Simulation summary

With DFT (LDA), we obtain for Mg-substituted wurtzite ZnO (16.7% cation-site substitution) ((0001) film, biaxial strain ε = 0%, one Zn40Mg8O48 quasirandom cell, no domain walls) (remark: not checked against measurements) a stiffness coefficient C11 of 217 GPa, a stiffness coefficient C12 of 133 GPa, a stiffness coefficient C13 of 119 GPa, a stiffness coefficient C33 of 223 GPa and a stiffness coefficient C44 of 40 GPa.

Calculations on Si,C-codoped wurtzite AlN with 2.08% of the cation sites occupied by Si and 2.08% of the anion sites by C (zero stress, one Al47SiCN47 special quasirandom structure (SQS), single-domain) with r2SCAN+rVV10 (remark: not checked against measurements) yield a stiffness coefficient C11 of 409 GPa, a stiffness coefficient C12 of 140 GPa, a stiffness coefficient C13 of 107 GPa, a stiffness coefficient C33 of 385 GPa and a stiffness coefficient C44 of 123 GPa.

With DFT-r2SCAN, we obtain for ZrO2:Sr (Pca2₁, Sr on 6.25% of cation sites, 3.12% of O sites vacant for charge balance), dopants filling adjacent (010) cation planes in turn (fully relaxed (zero stress), Zr30Sr2O62 supercell, single ferroelectric domain, Voigt axes 1 ∥ long lattice vector and 3 ∥ P counted from fluorite) (remark: not checked against measurements) a stiffness coefficient C11 of 302 GPa, a stiffness coefficient C22 of 339 GPa, a stiffness coefficient C33 of 355 GPa, a stiffness coefficient C23 of 117 GPa, a stiffness coefficient C13 of 94 GPa and a stiffness coefficient C12 of 119 GPa.

With DFT-PBEsol, we obtain for polar orthorhombic (Pca21) ZrO2 with Ti on 9.38% of the cation sites (zero stress, single Zr29Ti3O64 SQS, single domain, axis 1 ∥ long axis, axis 3 ∥ P (fluorite reference)) (remark: not checked against measurements) a stiffness coefficient C11 of 259 GPa, a stiffness coefficient C22 of 343 GPa, a stiffness coefficient C33 of 338 GPa, a stiffness coefficient C23 of 99 GPa, a stiffness coefficient C13 of 57 GPa and a stiffness coefficient C12 of 87 GPa.

With DFT-r2SCAN, we obtain for polar Pca2₁ HfO2 containing Mn on 9.38% of cation sites together with compensating O-site vacancies on 4.69% of O sites (zero stress, single Hf29Mn3O61 SQS, single domain, axis 1 ∥ long axis, axis 3 ∥ P (fluorite reference)) (remark: not checked against measurements; the polar phase is strongly distorted) a stiffness coefficient C11 of 308 GPa, a stiffness coefficient C22 of 385 GPa, a stiffness coefficient C33 of 394 GPa, a stiffness coefficient C23 of 125 GPa, a stiffness coefficient C13 of 89 GPa and a stiffness coefficient C12 of 118 GPa.

Calculations on Hf-doped wurtzite AlN with Hf on 6.25% of cation sites and charge-compensating vacancies on 2.08% of cation sites ((0001) film, biaxial strain ε = 0%, one Al44Hf3N48 quasirandom cell, no domain walls) with DFT (LDA) (remark: not checked against measurements) yield a stiffness coefficient C11 of 359 GPa, a stiffness coefficient C12 of 143 GPa, a stiffness coefficient C13 of 115 GPa, a stiffness coefficient C33 of 311 GPa and a stiffness coefficient C44 of 105 GPa.

Calculations on wurtzite GaN with Ti on 12.5% of the cation sites and compensating vacancies on 4.17% of the cation sites (stress-free, one quasi-random Ga40Ti6N48 cell, single domain) with DFT-HSE06 (remark: not checked against measurements) yield a stiffness coefficient C11 of 321 GPa, a stiffness coefficient C12 of 128 GPa, a stiffness coefficient C13 of 99 GPa, a stiffness coefficient C33 of 322 GPa and a stiffness coefficient C44 of 86 GPa.

With DFT-r2SCAN, we obtain for Nd-substituted wurtzite AlN (8.33% cation-site substitution) (zero stress, one Al44Nd4N48 special quasirandom structure (SQS), single-domain) (remark: not checked against measurements) a stiffness coefficient C11 of 345 GPa, a stiffness coefficient C12 of 135 GPa, a stiffness coefficient C13 of 109 GPa, a stiffness coefficient C33 of 338 GPa and a stiffness coefficient C44 of 103 GPa.

With r2SCAN+rVV10, we obtain for Hf,C-codoped wurtzite AlN with 8.33% of the cation sites occupied by Hf and 8.33% of the anion sites by C (zero stress, one Al44Hf4C4N44 special quasirandom structure (SQS), single-domain) (remark: not checked against measurements) a stiffness coefficient C11 of 378 GPa, a stiffness coefficient C12 of 153 GPa, a stiffness coefficient C13 of 110 GPa, a stiffness coefficient C33 of 340 GPa and a stiffness coefficient C44 of 123 GPa.

Calculations on (Ca, Si)-codoped w-AlN with Ca on 16.7% and Si on 16.7% of cation sites ((0001) film, biaxial strain ε = +3%, one Al32Ca8Si8N48 quasirandom cell, no domain walls) with DFT (LDA) (remark: not checked against measurements) yield a stiffness coefficient C11 of 265 GPa, a stiffness coefficient C12 of 99 GPa, a stiffness coefficient C13 of 103 GPa, a stiffness coefficient C33 of 235 GPa and a stiffness coefficient C44 of 100 GPa.

Calculations on polar Pca2₁ Hf0.5Zr0.5O2 containing Zn on 3.12% of cation sites together with compensating O-site vacancies on 1.56% of O sites (zero stress, single Zr16Hf15ZnO63 SQS, single domain, axis 1 ∥ long axis, axis 3 ∥ P (fluorite reference)) with DFT (LDA) (remark: not checked against measurements) yield a stiffness coefficient C11 of 388 GPa, a stiffness coefficient C22 of 388 GPa, a stiffness coefficient C33 of 383 GPa, a stiffness coefficient C23 of 134 GPa, a stiffness coefficient C13 of 127 GPa and a stiffness coefficient C12 of 157 GPa.

Calculations on polar Pca2₁ ZrO2 containing Sc on 6.25% of cation sites together with compensating O-site vacancies on 1.56% of O sites (single-domain (001) epitaxial film at +3% in-plane biaxial strain, single Zr30Sc2O63 SQS, 1 ∥ long axis, 3 ∥ polarization defined relative to the fluorite phase) with DFT-r2SCAN (remark: not checked against measurements) yield a stiffness coefficient C11 of 106 GPa, a stiffness coefficient C22 of 317 GPa, a stiffness coefficient C33 of 321 GPa, a stiffness coefficient C23 of 91 GPa, a stiffness coefficient C13 of 26 GPa and a stiffness coefficient C12 of 4 GPa.